DFT results

r2SCAN meta-GGA gives triclinic CuGeF6 (P-1, no. 2) a lattice parameter a of 4.829 Å, a lattice constant b of 4.955 Å and a lattice constant c of 5.164 Å.

r2SCAN meta-GGA predicts that a Ge-for-In substitution (site 4 of 6) in triclinic Au5Ag2In6Sb2 (P1, no. 1) (substitution level 1/12) has a lattice parameter a of 4.526 Å, a lattice constant b of 6.613 Å, a lattice constant c of 12.42 Å, a doped-site bond distance d_avg, averaged over the 10 nearest neighbours of 3.082 Å and a change in cell volume per atom of -0.714 %.

r2SCAN meta-GGA predicts that a Te-for-Se substitution (site 2 of 2) in orthorhombic ordered Cd0.5Zn0.5S0.25Se0.75 (Amm2, no. 38) (substitution level 1/12) has a lattice parameter a of 4.103 Å, a lattice constant b of 8.278 Å, a lattice constant c of 11.84 Å, a doped-site bond distance d_avg, averaged over the 4 nearest neighbours of 2.689 Å and a change in cell volume per atom of 1.423 %.

DFT (PBEsol) gives orthorhombic Ni2PO5 (Fddd, no. 70) a lattice parameter a of 7.461 Å, a lattice constant b of 7.484 Å and a lattice constant c of 11.70 Å.

r2SCAN meta-GGA gives an atomically thin sheet of InBiS a lattice parameter a of 4.080 Å, a lattice constant b of 7.961 Å and a thickness d from the bottommost to the topmost atom of 3.114 Å.

r2SCAN meta-GGA predicts that Si substituting for Bi in Sr2In2Bi2As (C2/m) (1 in 8) has a lattice parameter a of 12.92 Å, a lattice constant b of 4.304 Å, a lattice constant c of 8.482 Å, a doped-site bond distance d_avg, averaged over the 7 nearest neighbours of 3.159 Å and a change in cell volume per atom of -1.840 %.

r2SCAN meta-GGA predicts that trigonal ordered Hf1.5Ti0.5CS (P3m1, no. 156) has a lattice parameter a of 3.344 Å and a lattice constant c of 11.81 Å.

r2SCAN meta-GGA predicts that Au substituting for Hf (4-fold site) in Hf3Si2 (P4/mbm) (1 in 24) has a lattice parameter a of 6.968 Å, a lattice constant c of 3.668 Å, a doped-site bond distance d_avg, averaged over the 4 nearest neighbours of 2.798 Å and a change in cell volume per atom of -0.729 %.

r2SCAN meta-GGA predicts that Pd substituting for Ge in L12 Ni3Ge (Pm-3m) (1 in 8) has a lattice parameter a of 3.544 Å, a doped-site bond distance d_avg, averaged over the 12 nearest neighbours of 2.547 Å and a change in cell volume per atom of 0.932 %.

DFT (PBEsol) gives Fe substituting for Co (site 4 of 4) in Nb2Co8NiAl (P3m1) (1 in 24) a lattice parameter a of 4.640 Å, a lattice constant c of 7.517 Å, a doped-site bond distance d_avg, averaged over the 12 nearest neighbours of 2.527 Å and a change in cell volume per atom of 0.219 %.

r2SCAN meta-GGA predicts that hexagonal Mn4AuC2As (P-6m2, no. 187) has a lattice parameter a of 2.989 Å and a lattice constant c of 12.22 Å.

r2SCAN meta-GGA predicts that a Mn-for-Ir substitution (site 1 of 3) in orthorhombic La2TiIr4Ge3 (C222, no. 21) (substitution level 1/12) has a lattice parameter a of 5.905 Å, a lattice constant b of 5.906 Å, a lattice constant c of 10.81 Å, a doped-site bond distance d_avg, averaged over the 4 nearest neighbours of 2.536 Å and a change in cell volume per atom of 0.265 %.